{"compound": "wurtzite-structure AlN containing 16.7 at.% zinc and 16.7 at.% hafnium relative to total cations", "system": "(0001) film at 0% biaxial strain, one quasi-random Al32Zn8Hf8N48 cell", "method": "r2SCAN", "remark": "not checked against measurements", "lattice constant a [Å]": 3.218, "lattice constant c [Å]": 5.067}
{"compound": "a-InGaZnO (In:Ga:Zn = 1:3:6)", "system": "Zn atom (neighbours O at 1.88, 1.91, 1.95 and 2.32 Å; nearest metal Ga at 2.95 Å; 4.86 Å from the defect) at an O vacancy holding one H (charge 0; as H on metal; the missing O was bonded to 1 Ga and 3 Zn; nearest metals Ga at 1.8 Å, Zn at 2.0 Å, Zn at 2.0 Å, Zn at 2.6 Å and In at 3.3 Å)", "method": "r2SCAN", "remark": "a learned potential made the glass; this form is never the stable one in HSE06", "net s spin on the atom (in its PAW sphere) [electrons]": 0.002, "net p spin on the atom (in its PAW sphere) [electrons]": 0.001, "net d spin on the atom (in its PAW sphere) [electrons]": 0.000}